DFT results

orthorhombic Ba₂InS₃Br (space group Amm2) by r2SCAN+rVV10 -> cell volume per atom 30.6 Å^3/atom
KTl5S3 (space group P31m) by r2SCAN+rVV10 -> net magnetic moment μ 0.00 μB/atom
monoclinic Lu₄Cu₃AuO₁₂ (space group Pm) by r2SCAN -> net magnetic moment μ 0.00 μB/atom
triclinic AgAl₃S₅ (space group P1) by G0W0 with the Bethe-Salpeter equation (from r2SCAN) -> lowest direct exciton energy (G0W0+BSE) 4.12 eV, computed binding energy of the exciton associated with the optical gap 0.29 eV
orthorhombic CdPd₂F₆ (space group Pmn2₁) by r2SCAN -> maximum atomic magnetic moment μ_max 1.32 Bohr magnetons, magnetisation μ0M 0.00 T, energy by which FM order is favored over the best competing order -141.6 meV per magnetic atom
orthorhombic MnNiP (space group Pnma) by PBE -> cell volume per atom 11.4 Å^3/atom
monoclinic PrMn₂(AsO₄)₃ (space group C2/c) by r2SCAN (remark: 4f levels left out) -> computed minimum direct band gap 0.67 eV
tetragonal Tl₄GdTe₃ (space group I4/mcm) by r2SCAN+rVV10 -> cell volume per atom 31.2 Å^3/atom